Ba2GaO4 (space group No. 139)
functional: DFT-LDA
calculated electronic band gap: 0.00 eV